DFT results

r²SCAN+rVV10 run on CoCrGe in P6₃/mmc, substitutional silicon on the germanium site (SiGe), substitution level 1/12 finished: near-Fermi-level density of states (DOS, window half-width ≈ 0.4 eV) = 0.561 states/eV per atom, spin polarization near the Fermi level = 22.00 %, net spin magnetisation per cell = 39.65 μB, maximum local spin moment = 2.849 μB
SCAN run on Ga₂In₂PSb₃ in Amm2, neutral antimony-on-phosphorus antisite (SbP), 32-atom host supercell, chemical potentials taken from the elemental phases (remark: doubtful: it includes the strain energy of another functional's geometry) finished: formation energy = -0.07 eV
HISS run on (100)-oriented AgCa₂ surface in I4/mmm, thickness t = 3.7 Å finished: calculated VBM–CBM gap = 0.00 eV
PBEsol run on ordered Sc₁.₅In₀.₅N in P6₃/mmc, substitutional phosphorus on the nitrogen site (PN), with 6.25% phosphorus finished: near-Fermi-level density of states (DOS, window half-width ≈ 0.4 eV) = 0.348 states/eV per atom